First-principles data

dried amorphous SiO2 substrate with exposed, strained silicon sites and 1.4 × 10¹⁴ free OH groups per cm², C atom (in C5H13AlO; bonded to 3 H and C; one of 2 alike) of reacted AlMe2(OiPr) (inserted into a surface Si-O bond), 0.69 nm⁻² coverage
functional: r2SCAN on r2SCAN+rVV10 geometries
remark: one small patch, and a learned potential made the glass; the surface is metastable, as it has a lower form; other products may be lower
net Bader charge of the carbon atom in the ground state: 0.00 e
Bader atomic charge q(C) in the core-hole final state, hole charge counted: -1.13 e
ΔN_Bader of the adsorbate (core-hole state minus ground state, overestimates charge transfer): 0.08